Calculated properties

## amorphous 3:1:2 indium-gallium-zinc oxide, O atom (bonded to 3 In and 1 Zn at 2.00 to 2.24 Å), pristine, quenched model 5
HSE06 on r2SCAN geometries results
remark: such values missed their lab check; a learned potential made the glass
C_Q (e²qQ/h) of ¹⁷O: 1.66 MHz

## chlorine transfer from adsorbed Al(CH3CH(CH2)CH3)Cl to the Al-terminated Al3Ta(110) surface leaving adsorbed Al(CH3CH(CH2)CH3)
harmonic transition-state theory on rev-vdW-DF2 results
remark: this method missed its lab check on barriers; no saddle was found on the path
log10 of the forward rate constant in s⁻¹ at 200 °C: 8.3
log10 of the forward rate constant in s⁻¹ at 300 °C: 9.2
log10 of the forward rate constant in s⁻¹ at 400 °C: 9.9

## Ti-terminated rock-salt TiN(111) / CsCl-type RuAl(110) junction, sequence from the lowest layer up, 10:6 near-coincidence of surface cells, strains within 1.2%, 19° rotation between one crystal's close-packed rows and the next's
DFT (PBEsol) results
remark: the same calculation in r2SCAN missed its lab check; an idealized interface
Wad (RuAl on TiN): 4.87 J m-2

## aqueous-phase HF2⁻ attack cleaving the Hf–N linkage of the Hf(OH)3-NHHf(OH)3 cluster representing an oxidized hafnium nitride surface, 3 extra explicit H2O, [etchant] = 1 M, incoming ligand coordinates to the metal first
ωB97M-V/SMD//B3LYP-D4 results
remark: this method missed its lab check; the change with temperature is unreliable; the metal has fewer neighbors than in many solids, so may react far more easily than its film; the metal may hold too few waters; ωB97M-V's barriers on metals are below measured ones; forms with a further bridge, which can be much lower, were left out
Gibbs energy of activation at 80 °C taken as the largest increase from the reactants or any preceding minimum on or off the reaction path: 96.7 kJ mol⁻¹
per-bond log10 TST rate (rate in s⁻¹) for 1 M etchant at T = 80 °C: -1.4

## 2H-Se2W, Bi_W
r2SCAN+rVV10 results
remark: this charge state isn't settled
minimum Bi–Se interatomic distance in charge state +1: 2.72 Å
off-center distance of the Bi dopant, charge state +1: 0.09 Å
minimum Bi–Se interatomic distance in charge state 0: 2.70 Å
off-center distance of the Bi dopant, charge state 0: 0.24 Å
minimum Bi–Se interatomic distance in charge state -1: 2.72 Å
off-center distance of the Bi dopant, charge state -1: 0.25 Å

## the gas-phase dissociation AgCl(PH3)⁻ → AgCl⁻ + PH3
ωB97M-V//ωB97X-D3(BJ) results
remark: not checked against measurements
energy of dissociation at 0 K: 0.12 eV

## zinc blende BP, H_i, -1 charge state, excluding phonon scattering by free carriers
PBEsol (partly with r2SCAN force constants) + T-matrix and Boltzmann transport results
remark: the same calculation in r2SCAN missed its lab check on dopants that give free carriers; from a small supercell, whose images affect the defect strongly
phonon thermal conductivity at 300 K and a defect density of 1 × 10¹⁷ cm⁻³: 495 W/(m·K)
lattice thermal conductivity κL (300 K, 1e18 defects/cm³): 488 W/(m·K)
lattice thermal conductivity (LTC) with 1 × 10^19 defects/cm^3 at T = 300 K: 445 W/(m·K)
κL at 300 K with 1 × 10²⁰ defects/cm³: 320 W/(m·K)
phonon thermal conductivity at 300 K and a defect density of 1 × 10²¹ cm⁻³: 172 W/(m·K)

## reaction TaBr5(g) + 9/2 SiH4(g) → TaSi2(s) + 5/2 SiBr2(g) + 9 H2(g)
CCSD(T) with measured sublimation enthalpies and rev-vdW-DF2's formation energy of the solid results
enthalpy of reaction at 298 K: 1.47 eV

## reaction GaCl2(AsH3)(g) → GaCl(AsH3)(g) + Cl(g)
CCSD(T)//ωB97X-D3(BJ) results
remark: not checked against measurements
bond strength (BDE, 0 K): 2.20 eV

## perovskite SrTiO3 with 1 Sc for Ti and 1 Nb for Ti in 8 formula units, lowest arrangement found, stress-free, space group P1, pseudocubic axes a ≤ b ≤ c, single domain at 0 K and fixed strain
DFT (PBEsol) results
remark: the same calculation in r2SCAN+rVV10 missed its lab check; functionals give different space groups; seems to include a switch that may be irreversible; the cell is polar, so this may be a frozen ferroelectric's response; omits the quantum motion that keeps real SrTiO3 non-polar
large-signal permittivity along a over ±1 MV/cm: 204
dielectric polarisation induced along a by a 1 MV cm⁻¹ field in the lower-permittivity sense: 9.78 μC cm⁻²
energy storage density at 1 MV/cm along the a axis, in the stiffer sense: 4.09 J/cm³
induced polarization P_ind (1 MV/cm, E ∥ a, softer sense): 26.14 μC cm⁻²
a-axis stored energy density U at 1 MV/cm for the softer polarity: 4.05 J/cm³

## amorphous 2:1:1 indium-gallium-zinc oxide, In atom (with a share of the trapped electrons; neighbours O at 2.21, 2.23, 2.28 and 2.49 Å; nearest metal Zn at 2.86 Å; 4.08 Å from the defect) at interstitial H (charge -1; as a hydroxyl; nearest metals Ga at 2.3 Å, Ga at 2.4 Å, Zn at 2.6 Å, Zn at 2.6 Å and Zn at 2.6 Å)
HSE06 ΔSCF on r2SCAN geometries results
remark: not checked against measurements; a learned potential made the glass; it may ionize in a larger cell; metals trap two of the electrons, and in HSE06 such forms are almost never as stable as charge +1; without the cell's charged background, about 0.2 eV higher per unit of positive charge
ΔBE(In 3d) relative to the In mean in the defect-free film: -0.61 eV

## As–Y pair (neutral atoms, isolated), lowest potential curve found, separated-atom asymptote set to zero
scalar-relativistic MP2 results
remark: not checked against measurements
interatomic potential at 0.9 Å: 242.5 eV
interatomic potential at 1 Å: 159.5 eV
interatomic potential at 1.1 Å: 105.9 eV
interatomic potential at 1.2 Å: 70.31 eV
interatomic potential at 1.3 Å: 46.57 eV
interatomic potential at 1.5 Å: 20.10 eV

## ferroelectric LiNbO3 (R3c), interstitial Cu
DFT (r2SCAN) results
remark: the spin is unsure; a lower state may be missing; the guest may have taken a host atom's site
m_loc(Cu), q = +2, PAW-sphere projection: 0.68 μB

## monoclinic ZrO2 (P21/c), Au on Zr's site, in its lowest form at each charge
hybrid DFT (HSE06) results
remark: the supercell may bias an open shell's anisotropy; not checked against measurements
variation in defect formation energy with Fermi level at the top of the valence band, charge state +2, isotropic volume change of -1.5%: 2 meV
variation in defect formation energy with Fermi level at the top of the valence band, charge state +2, isotropic volume change of +1.5%: -47 meV
strain-induced shift in formation energy under -2% in-plane biaxial strain on (001), q = +2, EF = E_VBM: -319 meV
strain-induced shift in formation energy under +2% in-plane biaxial strain on (001), q = +2, EF = E_VBM: 102 meV
ΔEf (q = +2, EF = E_VBM) at -1% strain under uniaxial stress along [100]: -63 meV
ΔEf (q = +2, EF = E_VBM) at +1% strain under uniaxial stress along [100]: 51 meV

## dissociation of adsorbed Si3H8 into adsorbed SiH3SiH2SiH2 and an adsorbed H atom on Si-terminated MnP-type RhSi(011) (axes b < a < c)
harmonic transition-state theory on RPBE//rev-vdW-DF2 results
remark: it probably has a faster way to split; no saddle, as the path falls straight to the products
log10(k_rev/s⁻¹) at 300 °C, per site at unit coverages: 3.5
log10 of the reactive sticking coefficient at 300 °C: -8.2

## P21/c Hf0.5Zr0.5O2 with 6.25% of the cations replaced by Al, charge-balanced by O vacancies at 1.56% site concentration, epitaxially strained to the (111) plane of the polar phase at -1% biaxial strain, in its own lowest-energy orientation, single Hf15Zr15Al2O63 SQS
DFT (PBEsol) results
remark: not checked against measurements; the monoclinic phase is strongly distorted
orientationally averaged static dielectric constant, clamped cell: 25.3
static out-of-plane κ at fixed strain, long axis ≈55° and twofold axis ≈55° from the film normal, normal within its acute angle: 24.9
mean electronic dielectric constant: 5.03
smallest principal component of the clamped static dielectric tensor: 17.4
intermediate principal static κ at fixed strain: 25.2
highest principal static k value at fixed strain: 33.2

## BSG (Si30B8O72, B:Si = 4:15), one H2 molecule, most stable site in a single supercell, center 2.98 Å from the nearest unperturbed host atom, shortest guest–host distance d(H–O) = 2.68 Å, static
r2SCAN+rVV10 results
remark: the glass is a bond-switching model
net molecular charge (Bader): 0.00 e
intramolecular bond distance: 0.746 Å
max. glass-atom displacement: 0.06 Å
glass strain energy: 0.00 eV

## 4H-SiC (P63mc), Cl on C's site next to interstitial O, 4H polytype, charge 0, spin 1/2, on the quasi-cubic site of C, about Cs symmetry, nucleus: Si with 3 C at 1.85 Å, 1 Cl at 2.21 Å and 2 Si at 2.59 Å, with the most spin
hybrid DFT (HSE06) results
remark: the isotropic part lacks core polarization
isotropic hyperfine constant a(²⁹Si): -177 MHz
axial component b of the ²⁹Si hyperfine tensor (A∥ = a + 2b): -46.1 MHz

## decomposition of surface-bound C2H5 to surface-bound C2H4 and hydrogen adatom on Ni(111)
RPBE//rev-vdW-DF2 results
remark: not checked against measurements
energy change of the surface reaction, each species adsorbed on its own: -0.17 eV

## gaseous RhH(chd), name: (1,3-cyclohexadiene)hydridorhodium
ωB97X-D3(BJ) results
central atom–ligand distance d(Rh–H): 1.597 Å
smallest rhodium–carbon internuclear separation (central atom to ligand): 2.027 Å
longest Rh–C distance from the central atom to a ligand: 2.308 Å
H-Rh-chd angle: 132 degrees

## glassy InGaZnO4, O atom (bonded to 2 In and 2 Ga; 2.95 Å from the defect) at an O vacancy (charge +2; the missing O was bonded to 2 In, 1 Ga and 1 Zn; nearest metals Ga at 2.2 Å, Zn at 2.4 Å, In at 2.4 Å, In at 3.0 Å and Zn at 3.4 Å)
HSE06 on r2SCAN geometries results
remark: such values missed their lab check; a learned potential made the glass; the sign means little, as η is near 1
C_Q (e²qQ/h) of ¹⁷O: -3.91 MHz

## zinc-blende AlAs (F-43m), interstitial Cl, in the lowest form on its migration path
hybrid DFT (HSE06) results
remark: not checked against measurements
relaxation volume in charge state +1 with the Fermi level at the valence band maximum: 22.4 Å³
relaxation volume in charge state +1 with the Fermi level at the conduction band minimum: 18.9 Å³

## B substituting for Si at the Σ3 (112)[1-10] symmetric tilt grain boundary in fluorite CoSi2, substituting for Si 0.8 Å from the boundary plane, one solute atom per 1.04 nm²
DFT (r2SCAN) results
remark: not checked against measurements
impurity segregation energy with respect to a substitutional lattice site in bulk CoSi2 (negative if bound): -0.65 eV

## gas-phase ion-pair formation e⁻ + TiCp2Me2 → TiCp2Me⁺ + CH3⁻ + e⁻
r2SCAN-D4//ωB97X-D3(BJ) results
remark: not checked against measurements
thermodynamic threshold (T = 0 K): 7.98 eV